First-principles data

Au2S (space group Pn-3m), (100) surface, a half-occupied layer of Au termination above S / DFT-r2SCAN / outer atoms move out from slab middle (Au): -1.71 Å
SrZn2Ge2 (space group I4/mmm), (101) surface, a half-occupied layer of Sr termination above Zn / DFT-r2SCAN / outer atoms move out from slab middle (Sr): -0.27 Å
MnN (space group Pmmn), (010) surface, ending in N over Mn / DFT-r2SCAN / outer atoms move out from slab middle (N): 0.06 Å
Bi2CuSnS5 (space group Cmc21), (100) surface, Bi2CuSnS5 termination above Bi2CuSnS5 / DFT-r2SCAN / outer atoms move out from slab middle (Sn): 0.11 Å / outer atoms move out from slab middle (Bi): -0.11 Å / outer atoms move out from slab middle (Cu): -0.58 Å
HfAu (space group P4/nmm), (001) surface, Au termination above Hf / DFT-r2SCAN / outer atoms move out from slab middle (Au): 0.01 Å
CaGeSiO5 (space group C2/c), (110) surface, ending in O over Ca / DFT-r2SCAN / outer atoms move out from slab middle (O): -0.38 Å
X1-Lu2SiO5, (001) surface, O termination above a half-occupied layer of Lu2Si2O2, O, O and O / DFT-r2SCAN / outer atoms move out from slab middle (O): -0.03 Å
orthorhombic YInO3, (001) surface, O termination above 2 O and Y / DFT-r2SCAN / outer atoms move out from slab middle (O): -1.06 Å